Simulation summary

Compound & Symmetry & Case & experimental value & Functional & Remark & Result \\
\hline
rutile HfO2 & P42/mnm & - & HfO2 (phase not stated): formation enthalpy = -273.6 kcal/mol (298.15 K, combustion calorimetry) & DFT (PBEsol) & - & heat of formation -3.51 eV/atom \\
tetragonal GeSb$_{2}$Se$_{4}$ & I$\bar{4}$m2 & external pressure of 1.5 GPa & - & HSE06 hybrid DFT & doubtful: the step to a band edge, which was taken from another method's bands, may not hold here & theoretical band gap E$_{g}$ 0.00 eV \\